Formula	Case	Method	Remark	Quadrupole coupling C_Q of ⁷¹Ga [MHz]	Field-gradient asymmetry η
amorphous-phase InGaZnO4	Ga atom (bonded to 5 O; 3.38 Å from the defect) at interstitial H (charge +1; as a hydroxyl; nearest metals Ga at 2.5 Å, Zn at 2.6 Å, Zn at 2.7 Å, In at 2.7 Å and Zn at 3.1 Å)	r2SCAN meta-GGA	such values missed their lab check; a learned potential made the glass	20.3	0.25